Within r²SCAN, Sc7Ru2Te2 (Imm2) is found to have an energy of the cheapest swap of two unlike atoms of 1.85 eV.
half-Heusler BiNiY (F-43m, #216) was studied in r2SCAN+rVV10 (remark: another defect is cheaper), where its energy of the cheapest swap of two unlike atoms equals 6.13 eV.
Within r²SCAN, Al3Sc (R-3m, #166) is found to have an energy of the cheapest swap of two unlike atoms of 2.51 eV.
Within r2SCAN+rVV10, MgAgSb (I-4c2) is found to have an energy of the cheapest swap of two unlike atoms of 0.46 eV.
Within r²SCAN, Al3Ti4C6 (P63/mmc, #194) is found to have an energy of the cheapest swap of two unlike atoms of 1.87 eV.
Within r2SCAN+U, YCr(BO3)2 (R-3) is found to have an energy of the cheapest swap of two unlike atoms of 1.28 eV.
Ga3Fe2 (P-3m1, #164) was studied in r²SCAN, where its energy of the cheapest swap of two unlike atoms equals 0.94 eV.
FeSiB (Cmcm, #63) (elements: metals) was studied in r²SCAN, where its energy of the cheapest swap of two unlike atoms equals 0.79 eV.
Within r²SCAN, AuAgSe4 (P21/m, #11) is found to have an energy of the cheapest swap of two unlike atoms of 0.66 eV.
TiGdSbO6 (Pna21, #33) (elements: metals) was studied in HSE06, where its energy of the cheapest swap of two unlike atoms equals 0.14 eV.
In2ZnAg2S5 (I-42d, #122) (elements: metals) was studied in r²SCAN, where its energy of the cheapest swap of two unlike atoms equals 0.14 eV.
Ni15Fe2Ca2 (R-3m, #166) was studied in r²SCAN, where its energy of the cheapest swap of two unlike atoms equals 0.04 eV.
C49 ZrSi2 was studied in r²SCAN, where its energy of the cheapest swap of two unlike atoms equals 3.83 eV.
Ga3Ti4C6 (P63/mmc, #194) was studied in r²SCAN, where its energy of the cheapest swap of two unlike atoms equals 2.16 eV.
CoFeB2 (Pmc21, #26) was studied in r²SCAN, where its energy of the cheapest swap of two unlike atoms equals -0.05 eV.
Within r2SCAN+rVV10, Ag2InAlTe4 (I-4) is found to have an energy of the cheapest swap of two unlike atoms of 0.06 eV.
Within r²SCAN, Co21Ti2B6 (Fm-3m, #225) is found to have an energy of the cheapest swap of two unlike atoms of 0.48 eV.
Within r²SCAN, Pt7MnSb2 (I4/mmm, #139) is found to have an energy of the cheapest swap of two unlike atoms of 1.16 eV.
Within r²SCAN, IrFe7 (Im-3m, #229) is found to have an energy of the cheapest swap of two unlike atoms of 0.12 eV.
MnAsSe4 (C2/m, #12) was studied in r2SCAN+rVV10, where its energy of the cheapest swap of two unlike atoms equals 0.09 eV.
BeLiAs (P4/nmm, #129) was studied in r²SCAN, where its energy of the cheapest swap of two unlike atoms equals 1.65 eV.
Sn4Mn4La3 (Immm, #71) was studied in r²SCAN, where its energy of the cheapest swap of two unlike atoms equals 1.63 eV.
Within r²SCAN, Al12Ca (I4/mmm, #139) is found to have an energy of the cheapest swap of two unlike atoms of 2.17 eV.
MnHf (Fd-3m, #227) was studied in r²SCAN, where its energy of the cheapest swap of two unlike atoms equals 1.18 eV.